* Be4CuMg (F-43m): PBE calculated band gap 0.0 eV